First-principles data

With rev-vdW-DF2, we obtain for NiSe5SF2 (space group P1) a mean atomic volume of 21.0 Å³/atom.
With BEEF-vdW, we obtain for the (110) surface of HfPd2In (space group P4/mmm) (9.5 Å film) (remark: doubtful: it includes the strain energy of another functional's geometry) an E_surf of 1.10 J m-2.
With PBEsol+SOC, we obtain for a slab model of the (0001) surface of Pt2Cu (thickness ≈ 13 Å, Pd substituted for the outermost Pt) an electron work function of 5.32 eV.
With GGA-PBEsol, we obtain for Mg2Zn3S4Te (space group R3m) (remark: without LO-TO splitting) an ω_max(Γ) of 392 1/cm.
With r2SCAN meta-GGA, we obtain for Ti3Co2Ga3 (space group P-62m, #189) an electronic density of states near the Fermi level (within about 0.2 eV) of 0.454 states/eV per atom.
Calculations on a (110)-oriented ScCoPdAl surface (space group F-43m, #216) (film thickness 4.3 Å) with GGA-PBEsol yield a magnetic moment per atom of 0.00 μB per atom.
Calculations on Ag3CdHg2P3S12 (space group C2, #5) with GGA-PBEsol yield a calculated band gap Eg of 1.52 eV.
With HSE06 hybrid DFT, we obtain for a neutral B vacancy in SrRh2B2N (space group I4/mmm) (30-atom cell) an electronic density of states near the Fermi level (within about 0.4 eV) of 0.286 states/eV per atom.
Calculations on Te replacing Zn (Te_Zn) in chalcopyrite ZnSnP2 (space group I-42d, #122) (doped with 25% tellurium) with DD-r2SCANH yield a calculated maximum gap around the Fermi energy of 0.856 eV and a calculated HOMO-LUMO gap of 0.856 eV. Experiment gives ZnSnP2 (chalcopyrite, I-42d) a band gap of 1.45 eV (300 K, direct, undoped).
Calculations on Pb replacing Zr (Pb_Zr) (site 2 of 2) in Zr3SiO (space group Cmcm, #63) (doped with 16.7% lead) with r2SCAN meta-GGA yield an electronic density of states near the Fermi level (within about 0.4 eV) of 0.505 states/eV per atom.
With r2SCAN meta-GGA, we obtain for Pd substituting for Pt (12-fold site) in SrPt3P (space group C2/m) (1 in 18) a cell parameter a of 8.313 angstrom, a unit cell dimension b of 8.241 angstrom, a unit-cell edge length c of 5.394 angstrom, an average distance from the dopant site to its 2 nearest neighbors of 2.405 angstrom and a relative variation of the volume per atom of 0.209 %.
Calculations on a neutral vacancy on the Sc sublattice (V_Sc) (site 2 of 3) in YSc3Cu4 (space group P4/mmm, #123) (32 atoms/cell) with r2SCAN meta-GGA yield an electronic density of states near the Fermi level (within about 0.4 eV) of 0.698 states/eV per atom.
With PET-OMat-S (machine-learned potential), we obtain for NiAsS (space group Pca21) an incompressibility of 108 GPa.
Calculations on the (001) surface of Rh6Zn5B (space group Immm) (18.4 Å film) with AM05 yield an electronic density of states near the Fermi level (within about 0.2 eV) of 0.669 states/eV per atom.
With GGA-PBEsol, we obtain for a neutral Cr antisite on the N site (Cr_N) (site 1 of 2) in CrWN2 (space group Cm, #8) (32-atom supercell, referenced to the pure elements) an E_form of 4.25 eV.
Calculations on BaYCuSe3 (space group P21/m) with PET-OMAD-S (machine-learned potential) yield a Voigt–Reuss–Hill shear modulus of 26.16 GPa, a Hill Young's modulus EH of 66.10 GPa, a Poisson's ratio (Voigt–Reuss–Hill average) of 0.263, a longitudinal acoustic velocity (polycrystalline average) of 3.821 km s⁻¹, a polycrystalline transverse sound velocity of 2.166 km s⁻¹ and a θD from the mean sound velocity of 241.6 K.
With r2SCAN+rVV10, we obtain for Mn replacing Rh (Mn_Rh) in VRh3 (space group Pm-3m, #221) (substitution level 1/24) an energy of substitution of 0.14 eV.
With HSE06 hybrid DFT, we obtain for Ag replacing Ni (Ag_Ni) in SrNiAl2 (space group R3m, #160) (doped with 25% silver) an electronic density of states near the Fermi level (within about 0.4 eV) of 0.455 states/eV per atom.
With r2SCAN meta-GGA, we obtain for Zr substituting for Sr in SrY3Zn4 (space group P4/mmm) (1 in 4) a cell parameter a of 5.094 angstrom, a unit-cell edge length c of 7.177 angstrom, an average distance from the dopant site to its 14 nearest neighbors of 3.228 angstrom and a relative variation of the volume per atom of -2.858 %.
Calculations on a sheet of BiTeSe4 (space group P2/m) (1 layer) with HSE06+D3(BJ) yield an electron work function of 5.94 eV.
Calculations on YZr5In6 (space group Immm) with GGA-PBEsol yield a calculated band gap Eg of 0.00 eV.
With r2SCAN meta-GGA, we obtain for Y replacing Sr (Y_Sr) (site 1 of 2) in alpha-SrSiO3 (substitution level 1/6) a cell parameter a of 12.16 angstrom, a unit cell dimension b of 7.206 angstrom, a unit-cell edge length c of 10.80 angstrom, an average distance from the dopant site to its 8 nearest neighbors of 2.474 angstrom and a relative variation of the volume per atom of -1.449 %.
Calculations on a neutral vacancy on the K sublattice (V_K) in K2PtTe2 (space group C2/m, #12) (35-atom supercell, referenced to the pure elements) with SevenNet-0 (machine-learned potential) yield an E_form of 1.55 eV.
Calculations on Bi replacing Mo (Bi_Mo) in MoO3-II (space group P21/m, #11) (substitution level 1/8) with rVV10 yield a total spin magnetic moment of the cell of 1 Bohr magnetons and a maximum site-projected spin moment of 0.772 Bohr magnetons.
With HSE06 hybrid DFT, we obtain for the (110) surface of CoPt2 (space group I4/mmm) (3.8 Å film) an electron work function of 5.20 eV.
Calculations on As substituting for S (next to 2 Hf and 1 Sn) in HfSnS4 (space group C2/m) (1 in 24) with r2SCAN+D3(BJ) yield a cell parameter a of 12.02 angstrom, a unit cell dimension b of 3.667 angstrom, a unit-cell edge length c of 6.387 angstrom, an average distance from the dopant site to its 3 nearest neighbors of 2.705 angstrom and a relative variation of the volume per atom of 0.297 %.
Calculations on a (110)-oriented GaSnBi surface (space group I4mm, #107) (film thickness 12.2 Å) with HISS+SOC yield a calculated band gap Eg of 0.00 eV.
With mBEEF, we obtain for SrPt4Ga2Al (space group R-3m, #166) an electronic density of states near the Fermi level (within about 0.4 eV) of 0.364 states/eV per atom.
With GGA-PBEsol, we obtain for the (110) surface of Sc2TiAs3 (space group I4/mmm) (5.3 Å film) an electron work function of 4.06 eV.
Calculations on the (100) surface of NaLiTe (space group P4/nmm) (11.2 Å film) with r2SCAN+rVV10 yield an EA of 2.47 eV.
Calculations on Ag2CdGeSe3Te (space group Cm, #8) with GGA-PBEsol yield a wavenumber of the lowest-lying optical phonon at the Brillouin zone centre (negative if imaginary) of 25.38 1/cm.
With N12, we obtain for the (100) surface of UO3 (space group P212121) (13.0 Å film) an ionization potential (IP) of 6.88 eV.